Computed values

Q: What does RPBE give for a single Cu adatom at an A step (with a square microfacet), with Bi in every second site of its edge, of Cu(111) (remark: the adatom is metastable, as it's lower once it enters or rearranges the surface; the added element's arrangement is assumed)?
A: The ΔE(terrace → step foot) is -0.361 eV.

Task: estimate the PBEsol result for a single Ru adatom at a close-packed step of Rh(100) (remark: functionals disagree on its spin).
Answer: ΔE(terrace → step foot) -0.474 eV